## antipolar orthorhombic (Pbca) Hf0.5Zr0.5O2 with Ga on 18.8% of the cation sites and compensating vacancies on 4.69% of the O sites, stress-free, one quasi-random Hf13Zr13Ga6O61 cell
HSE06 on r²SCAN+rVV10 geometries results
remark: not checked against measurements
calculated band gap (counting any defect levels): 5.20 eV

## Ru(0001)-p(2×2)-O (θ = 1/4, hcp sites), C atom (in CH3; bonded to 3 H, and to Ru of the surface; one of 2 alike) of reacted GaMe3 (split into CH3Ga (on Ru) and 2 × CH3 (on Ru)), surface coverage 0.99 nm⁻²
RPBE ΔSCF on r²SCAN+rVV10 geometries results
remark: not checked against measurements; other products may be lower
core-level C 1s binding-energy shift (relative to C bonded to 3 H and Ga in gaseous GaMe3, after adding the adsorbate-free surface's work function): -1.99 eV

## the gas-phase dissociative ionization e⁻ + CClI3 → CI3 + Cl⁺ + 2 e⁻
ωB97M-V//ωB97X-D3(BJ) results
thermochemical threshold energy at 0 K: 15.83 eV

## the reaction CHOH* → COH* + H* on Al/Ni-terminated NiAl(110)
harmonic transition-state theory on RPBE//rev-vdW-DF2 results
log10 of the forward rate constant in s⁻¹ (200 °C): 8.1
log10 of the forward rate constant in s⁻¹ (300 °C): 9.1
log10 of the forward rate constant in s⁻¹ (400 °C): 9.9
log10 of the backward rate constant in s⁻¹ (300 °C, per site at unit coverages): 6.5

## 4H-SiC [P63mc], interstitial Mo, net spin 1 μB at charge +1 and 0 μB at charge 0
r²SCAN + one-dimensional multiphonon theory with HSE06 coupling results
remark: other routes probably dominate; depends on where the coupling is taken; such values missed their lab check badly, and real capture can be far faster
direct multiphonon capture cross-section at 300 K (electron capture at charge +1): 2.5e-19 cm²

## gas-phase reaction SiF3(hfac) → SiF3 + hfac, hfac: hexafluoroacetylacetonato
r²SCAN-D4//PBE0-D3(BJ) results
remark: not checked against measurements
bond dissociation enthalpy at 298 K: 434.2 kJ/mol

## bare (001)-oriented monoclinic HfO2 surface, ordered monolayer of the carboxylic acid C9H18O2 (R-COOH → RCOO* + H*, R = octyl, H* on a surface anion), molecular coverage 2.53 nm⁻², 2 per periodic cell
rev-vdW-DF2 results
remark: not checked against measurements; includes a rearrangement of the surface
reaction energy per molecule (from the uncoated surface and the gas, negative if favourable): -3.22 eV
reaction energy per area (from the uncoated surface and the gas, negative if favourable): -8.1 eV/nm²

## NH2/NH-terminated amorphous Si3N4 (4.3 NH2/nm², 4.3 NH/nm²), reaction [C2H3O2]* + HfCp2Me2 → Me* + [C2H3O2]Hf(C5H5)2Me (HfCp2Me2 = bis(cyclopentadienyl)dimethylhafnium) at a full inhibitor layer of acetic acid (bound by AcOH + NH2* → C2H3O2* + NH3; 4.3 per nm²), less one molecule per cell,, 1.16 nm² periodic slab, gas held at 10 Pa
transition-state theory on HSE06-D3(BJ)//r²SCAN+rVV10 results
remark: not checked against measurements; its edge-sharing tetrahedra may be unusually reactive; one patch of a glass that a learned potential made; the slab has a lower form; with estimated vibrations
log10 of the rate constant of the reaction from the adsorbed state in s⁻¹ (250 °C): -10.1

## gas-phase dissociation HfCpMe2⁺ → HfMe2 + Cp⁺
ωB97M-V//ωB97X-D3(BJ) results
remark: not checked against measurements; the spin-orbit correction may lower a closed shell slightly too much
dissociation energy at 0 K: 6.82 eV

## polar orthorhombic (Pca21) ZrO2 with La on 6.25% of the cation sites, Ti on 3.12% of the cation sites and compensating vacancies on 1.56% of the O sites, stress-free, one quasi-random Zr29La2TiO63 cell, single domain, axis 1 the long one and 3 along the polarization as counted from fluorite
DFT (r2SCAN) results
remark: not checked against measurements
elastic constant C11: 273 GPa
elastic constant C22: 345 GPa
elastic constant C33: 344 GPa
elastic constant C23: 110 GPa
elastic constant C13: 79 GPa
elastic constant C12: 102 GPa

## alpha-Al2O3 [R-3c], substitutional Mn on the Al site, lowest-energy configuration for each charge state
DD-r²SCAN results
remark: the supercell may bias an open shell's anisotropy; not checked against measurements
slope of the formation energy with tensile biaxial strain in the (001) plane (charge +1, Fermi level at the valence band top): 52 meV/%
slope of the formation energy with tensile strain under uniaxial stress along [100] (charge +1, Fermi level at the valence band top): 18 meV/%

## anatase TiO2 [I41/amd], H–H defect pair (H_i–H_i), charge +2, C2h symmetry, local vibrational mode: the 2nd highest of 4, shared by the defect's H and H
PBEsol at r²SCAN's lattice results
harmonic wavenumber: 3411 cm-1

## (2×1)-reconstructed Si(100) carrying one H on every dimer atom, etch step (*Ge)2(*GeH)SiH + HCl(g) → (*Ge)2SiHCl + *GeH2 (HCl breaking the Si-Ge dimer bond; Ge in place of three of the site's Si neighbours), surface unit cell of 1.18 nm²
ωB97M-V//r²SCAN+rVV10 with a CCSD(T) cluster correction results
remark: r2SCAN+rVV10 missed its lab check on barriers
activation barrier (from the adsorbed state): 1.62 eV
transition-state energy (relative to the separated reactants): 1.47 eV
reverse barrier: 2.28 eV
overall barrier (largest rise from any state to a later one): 1.62 eV

## amorphous-phase InGaZnO4, Zn atom (bonded to 5 O; 2.51 Å from the defect) at interstitial H (charge +1; as a hydroxyl; nearest metals Ga at 2.4 Å, Zn at 2.5 Å, Zn at 2.7 Å, Zn at 2.8 Å and Ga at 3.0 Å)
DFT (r2SCAN) results
remark: such values missed their lab check; a learned potential made the glass
quadrupole coupling C_Q of ⁶⁷Zn: 27.9 MHz
field-gradient asymmetry η: 0.41

## gas-phase reaction Sn(iPr)(NMe2)3 + H2O → Sn(iPr)(NMe2)2(OH) + HNMe2
ωB97M-V//PBE0-D3(BJ) results
remark: not checked against measurements
reaction enthalpy at 298 K: -27.0 kJ/mol
Gibbs energy of reaction at 298 K and 1 bar: -38 kJ/mol
Gibbs energy of reaction at 500 K and 1 bar: -46 kJ/mol
Gibbs energy of reaction at 700 K and 1 bar: -55 kJ/mol

## gas-phase reaction RuO4 + SiH3NHSiH3 → RuO3(N(SiH3)2)(OH), second reactant: a molecular model of an imide bridge; surface modeled: silicon nitride
PBE0-D3(BJ)//ωB97X-D3(BJ) results
remark: not checked against measurements; spin-contaminated; part of the path wasn't followed, so the barrier may be higher
activation enthalpy at 298 K (from separated reactants, singlet path): 118.8 kJ/mol